gaseous CH2CNCCH, 10 Pa in 100 Pa of N2; unimolecular rate theory on ωB97M-V//PBE0-D3(BJ) (remark: this method missed its lab check on main-group rates; faster routes may be missing; unsure, as CCSD(T) disagrees); log10 of the upper limit to the total single-step unimolecular decomposition rate in s⁻¹ at 100 °C -33.3; log10 of the upper limit to the total single-step unimolecular decomposition rate in s⁻¹ at 200 °C -22.5; log10 of the upper limit to the total single-step unimolecular decomposition rate in s⁻¹ at 300 °C -15.4; log10 of the upper limit to the total single-step unimolecular decomposition rate in s⁻¹ at 400 °C -10.6; temperature at which the upper bound on the total single-step unimolecular decomposition rate constant reaches 0.01 s⁻¹ 735 °C
iPrOH adsorbed on bare β-Si3N4(0001), coverage 0.67 per nm², reacted: split into C3H7O (on Si) and H (on N), 1 O-H bond opened; RPBE-D3//r2SCAN+rVV10 (remark: not checked against measurements; the surface is metastable, as it has a lower form; other products may be lower); energy change on reactive adsorption of the gas-phase molecule (negative if exothermic) -3.49 eV
low-density amorphous structure of InGaZnO<sub>4</sub> at 4.75 grams per cubic centimetre, O atom (bonded to 2 In and 1 Zn; 2.68 Å from the defect) at an O vacancy (charge 0; the missing O was bonded to 2 In and 1 Ga; nearest metals In at 1.5 Å, Ga at 1.7 Å, Zn at 2.5 Å, In at 2.7 Å and Ga at 3.0 Å); LAK on r2SCAN geometries (remark: such values missed their lab check; a learned potential made the glass; includes a lasting rearrangement of the glass); NQCC C_Q for ¹⁷O 4.34 MHz
amorphous SiOCN with 11 at.% H (Si<sub>40</sub>O<sub>40</sub>N<sub>18</sub>C<sub>10</sub>H<sub>14</sub> model), reaction Si-C + CH3OH → Si-OCH3 + H-C of one molecule with one Si-C bond, at one 1.98 Å bond picked for a low transition state and for a low product, with the attacked Si bonded to 2 O, 1 N and 1 C, and the leaving C to 2 H and 2 Si at angles of 97°, 109° and 140° to the bond; r2SCAN+rVV10 (remark: this method missed its lab check on reaction energies; the glass is a bond-switching model); E(product) − E(empty glass) − E(free molecule) -3.23 eV
rhombohedral LaAlO3 [R-3c], vanadium (V, which isn't a vacancy) on Al's site; r²SCAN; d<sub>NN</sub>(V–O) at q = +2 1.87 Å; displacement of V from the lattice site in charge state +2 0.01 Å; d<sub>NN</sub>(V–O) at q = +1 1.88 Å; displacement of V from the lattice site in charge state +1 0.00 Å; d<sub>NN</sub>(V–O) at q = 0 1.97 Å; displacement of V from the lattice site in charge state 0 0.00 Å
amorphous In-Ga-Zn oxide (In:Ga:Zn = 3:1:1), O atom (bonded to 3 In and 1 Ga; 3.02 Å from the defect) at interstitial H (charge -1; as a hydroxyl; nearest metals Ga at 2.5 Å, In at 2.7 Å, Ga at 2.7 Å, In at 2.9 Å and Ga at 3.1 Å); LAK on r2SCAN geometries (remark: such values missed their lab check; a learned potential made the glass; it may ionize in a larger cell; metals trap two of the electrons, and in HSE06 such forms are almost never as stable as charge +1; includes a lasting rearrangement of the glass); NQCC C_Q for ¹⁷O 2.41 MHz
HfZrO4 [Pc], Au on Hf's site, polar orthorhombic phase, Hf and Zr in alternate (001) planes, charge 0, spin 1/2, about C1 symmetry, nucleus: Au with 5 O at 2.00 to 2.20 Å, part of the defect, 2.2 Å from the atom with the most spin; HSE06 (remark: transition-metal guests' couplings missed their lab check; the orbital term is left out, and may be large); isotropic part of the ¹⁹⁷Au hyperfine tensor 14.6 MHz; ¹⁹⁷Au anisotropic hyperfine coupling b (A<sub>∥</sub> = a + 2b) 15.9 MHz
gas-phase reaction between Hf(N(CH<sub>3</sub>)<sub>2</sub>)4 and Si<sub>2</sub>H<sub>6</sub> that forms HfH(N(CH<sub>3</sub>)<sub>2</sub>)3 and CH<sub>3</sub>N(CH<sub>3</sub>)SiH<sub>2</sub>SiH<sub>3</sub>; PBE0-D3(BJ)//ωB97X-D3(BJ) (remark: not checked against measurements; the saddle lies below the separated products); enthalpy barrier at 298 K with respect to the free reactants on the singlet potential energy surface 10.6 kJ mol⁻¹
Al<sub>3</sub>Ru<sub>2</sub> [No. 139], freestanding 2.14 nm (001) film, 15 atomic layers, both faces Al-terminated and cut 1.26 Å above the next Ru layer, 300 K, current along [110]; r²SCAN (remark: not checked against measurements); ballistic conductance per unit width G/W 13.6 G₀/nm; area-normalized ballistic conductance 0.494 ×10¹⁵ S/m²; Sharvin conductance per unit area relative to the bulk value 0.961; conductivity relative to bulk at the same constant relaxation time 1.05
InP (space group F-43m) doped with 3.1×10²⁰ cm⁻³ Pb occupying 1.56% of the In sublattice, periodic array of neutral dopants, at the undoped r2SCAN+rVV10 lattice, no spin-orbit coupling; LAK on r2SCAN geometries (remark: not checked against measurements; one dopant per cell can't show mixed charge states); number of free carriers per dopant atom in the host bands 0.00
initially bare tetragonal SrTiO3(001), TiO2-ended, after replacing 0.8 O per nm² by 2 Br each, 1.21 nm² cell; rev-vdW-DF2//r2SCAN+rVV10; ΔE<sub>vac</sub> vs. the unmodified surface (referenced to the potential deep in the slab) 0.80 eV
gas-phase abstraction Ru(η4-C4H6)(η6-C6H5Et) + O → Ru(cyclo[C(CHCH<sub>3</sub>)CHCHCHCHCH])(CH<sub>2</sub>CHCHCH<sub>2</sub>) + OH, PhEt: ethylbenzene; transition-state theory with Eckart tunneling on PBE0-D3(BJ)//ωB97X-D3(BJ) (ωB97X-V for some structures) (remark: not checked against measurements; in ωB97M-V at 300 °C it's limited by collisions, so only an upper bound; overstated, as the saddle lies below the reactants; the pair may be trapped as a complex); log10 k<sub>HPL</sub> at 100 °C (k in cm³/molecule/s) -9.2; log10 k<sub>HPL</sub> at 200 °C (k in cm³/molecule/s) -9.2; log10 k<sub>HPL</sub> at 300 °C (k in cm³/molecule/s) -9.2; log10 k<sub>HPL</sub> at 400 °C (k in cm³/molecule/s) -9.1
α-quartz O<sub>2</sub>Si [No. 154], P<sub>Si</sub>-O<sub>i</sub> complex, net spin 0 μB at charge +1 and 1 μB at charge 0, in a metastable form at charge 0; HSE06 + one-dimensional multiphonon theory (remark: a lower electronic state was found; one vibration describes it poorly; from an extrapolated curve; such values missed their lab check badly, and real capture can be far faster); electron-capture cross section of the +1 charge state at 300 K, direct multiphonon process 1.9e-14 cm²; electron-capture cross section of the +1 charge state at 150 K, direct multiphonon process 4.2e-14 cm²; electron-capture cross section of the +1 charge state at 450 K, direct multiphonon process 1.1e-14 cm²; nonradiative electron capture coefficient at 300 K, direct multiphonon emission, for a center initially in charge state +1 3.2e-07 cm³/s; E<sub>a</sub> of the electron capture cross section around 300 K, defect initially in charge state +1 -0.03 eV
a-GaZnO (Ga:Zn = 1:5), Ga atom (bonded to 5 O; to 4 O without the defect; 3.74 Å from the defect) at an O vacancy with one H 2.8 Å away (charge -1; as H on metal; the missing O was bonded to 1 Ga and 2 Zn; the metals nearest to the vacant site are Zn at 1.5 Å, Ga at 1.6 Å, Zn at 1.9 Å, Zn at 3.2 Å and Zn at 3.5 Å); LAK on r2SCAN geometries (remark: such values missed their lab check; a learned potential made the glass; metals trap two of the electrons, and in HSE06 such forms are almost never as stable as charge +1; the sign means little, as η is near 1); nuclear quadrupole coupling constant C_Q of ⁷¹Ga -7.8 MHz
near-interface Ga dangling bond backed by three N, Si<sub>3</sub>N<sub>4</sub> on the polar faces of Al<sub>0.25</sub>Ga<sub>0.75</sub>N, 0.6 Å into the Al0.25Ga0.75N from interface 1, the metal face, (0001), of Al0.25Ga0.75N against Si3N4, total charge 0, reaction: Ga-H → bare Ga + H on a nearby anion; r2SCAN + harmonic transition-state theory (remark: one path at one site in one model; a route with other bond changes is lower; the products have a lower arrangement; only H's modes are counted; no tunnelling; not checked against measurements); k<sub>H</sub>/k<sub>D</sub> for the reverse reaction at 125 °C 3.5; k<sub>H</sub>/k<sub>D</sub> for the reverse reaction at 400 °C 2.3
Zn<sub>2</sub>SnO<sub>4</sub> (P<sub>4122</sub>) doped to 1.5×10²¹ cm⁻³ with Ce on the Zn sublattice (6.25% of sites), periodic array of neutral dopants, site beside 4 O, at the undoped r2SCAN lattice, site symmetry 2, no spin-orbit coupling; HSE06 on r2SCAN geometries (remark: not checked against measurements); E<sub>F</sub> relative to the CB edge (undoped host, rigid bands, equal number of added electrons) 1.385 eV; electronic density of states at E<sub>F</sub> from the undoped band structure, rigidly filled with the same number of conduction electrons 2.2e+21 per eV per cm³
cubic diamond (C), Ca<sub>C</sub> defect, neutral, 1e20 defects/cm³; PBEsol (partly with r2SCAN force constants) + T-matrix and Boltzmann transport (remark: the same calculation in r2SCAN missed its lab check; rough, as its electronic state depends on the k-points; the force constants are rough; sensitive to a small gap between the defect's levels); lattice thermal conductivity at 300 K with a boundary scattering length of 20 nm 59.7 W/(m K); lattice thermal conductivity at 300 K with a boundary scattering length of 100 nm 145 W/(m K); lattice thermal conductivity at 300 K with a boundary scattering length of 1000 nm 247 W/(m K)
bare Mo(110), band of the antisymmetric deformation of CH3 bonded to Al (mixed with the antisymmetric deformation of CH3 bonded to Al and Mo; 2 modes per cell) at the reacting site after the step AlMe3 → AlMe2* + Me*, 1.1 nm² cell; PBEsol (remark: such values missed their lab check in r2SCAN+rVV10; the product may have lower forms); harmonic freq. (intensity-weighted avg.) 1364 1/cm
NV<sub>2</sub> [No. 162], solute Zn atoms, rich limits set by the pure elements or spontaneous vacancies, ignoring other compounds; PBEsol on r2SCAN geometries (remark: not checked against measurements); equilibrium E<sub>a</sub> for interstitial diffusion from the ground-state site, V-rich 3.78 eV; equilibrium E<sub>a</sub> for interstitial diffusion from the ground-state site, N-rich 5.47 eV
the third transition state in the aqueous cleavage of the Si-Si bond of Si(OH)3-Si(SiH3)(GeH3)2 (a cluster model of SiGe) by HF, 3 further explicit waters, etchant at 1 mol/L, associative path; at this point: H transfer; B3LYP-D4/C-PCM; silicon–silicon separation along the bond to the leaving group 4.330 Å; imaginary frequency magnitude 862 1/cm
zinc substituting for hafnium near the interface of amorphous HfO<sub>2</sub> on amorphous InGaZn<sub>4</sub>O<sub>7</sub>, 1.0 Å into the amorphous HfO2 from interface 2, at a site bonded to 7 O; TASK (remark: one site in one model; a metastable level in HSE06; not converged with the cell's size; the same calculation in HSE06 missed its lab check); (-1/-2) charge transition level above the VBM of amorphous InGaZn<sub>4</sub>O<sub>7</sub> 0.51 eV
bare Si0.5Ge0.5(100), with buckled dimers (p(2×2)), W atom (in F5W; bonded to 5 F, and to 2 Ge of the surface) of reacted WF6 (split into F5W (on Ge and Si) and F (on Si)), coverage 0.82 per nm²; r2SCAN on r2SCAN+rVV10 geometries (remark: one random arrangement of the alloy; other products may be lower); ground-state q<sub>Bader</sub>(W) 2.57 e
2H-AlN, Cr<sub>Al</sub> defect, charge -2, spin 5/2, about C3v symmetry, nucleus: Al with 4 N at 1.87 to 1.90 Å, 5.3 Å from the atom with the most spin, mean of 6 alike; r2SCAN on HSE06 geometries (remark: the isotropic part lacks core polarization); isotropic hyperfine parameter a for ²⁷Al 1.70 MHz; axial part b of the aluminum-27 hyperfine interaction (A∥ = A<sub>iso</sub> + 2b) 0.18 MHz
am-Ga<sub>2</sub>O<sub>3</sub>, Ga atom (neighbours O at 1.86, 1.96, 1.97, 1.97 and 2.01 Å; nearest metal Ga at 3.04 Å; 4.2 Å from the defect) at an O vacancy holding one H (charge 0; as H on metal; the missing O was bonded to 4 Ga; nearest metals Ga at 1.7 Å, Ga at 2.2 Å, Ga at 2.2 Å, Ga at 2.3 Å and Ga at 3.4 Å); LAK on r2SCAN geometries (remark: not checked against measurements; a learned potential made the glass; the isotropic part lacks core polarization; this form is never the stable one in HSE06); isotropic hyperfine coupling a<sub>iso</sub> of gallium-69 81.0 MHz; principal value of A(⁶⁹Ga) with the smallest magnitude 78.0 MHz; intermediate-magnitude principal value of the ⁶⁹Ga hyperfine tensor 79.0 MHz; ⁶⁹Ga hyperfine tensor eigenvalue of greatest magnitude 87.0 MHz